Simulation summary

We ran r2SCAN on lanthanum solute at the Σ5 (310)[001] coincidence-site-lattice symmetric tilt boundary in bcc molybdenum (one solute per 0.78 nm² of boundary area) (remark: this method missed its lab check) and found that its ΔE$_{seg}$ for the most stable segregation site, bulk Mo substitutional reference (negative = attractive) is -1.72 eV.